First-principles data

- Zr2InN (P63/mmc, No. 194), (0001) face, slab: large: RPBE RPBE adsorption energy of OH -2.343 eV